gas-phase dissociative ionization e⁻ + GeH3(vinyl) → GeH2(vinyl)⁺ + H + 2 e⁻ by r2SCAN-D4//ωB97X-D3(BJ) (remark: not checked against measurements) => 0 K thermochemical limit for the reaction 10.63 eV
electron-impact ion-pair formation from gas-phase Fe(CO)3 producing Fe(CO)2⁻ and CO⁺ by r2SCAN-D4//ωB97X-D3(BJ) (remark: not checked against measurements; a ground state's spin is unsure) => 0 K thermochemical limit for the reaction 14.79 eV
loss of H⁻ from SnH2F2 on gas-phase electron attachment to leave neutral SnHF2 by ωB97M-V//ωB97X-D3(BJ) (remark: not checked against measurements) => 0 K thermochemical limit for the reaction 2.32 eV
reaction AlH(OH)2(g) + e⁻ → AlH(OH)⁻(g) + OH(g) by r2SCAN-D4//ωB97X-D3(BJ) (remark: not checked against measurements) => 0 K thermochemical limit for the reaction 4.44 eV